DFT-r2SCAN predicts that GdOs4Sb12 (Im-3) has a density of 9.65 g/cm^3, an energy above the convex hull of competing phases of 16 meV per atom, an energy of cohesion of 4.13 eV per atom and an electronic DOS g(E_F) of 0.57 per eV per atom.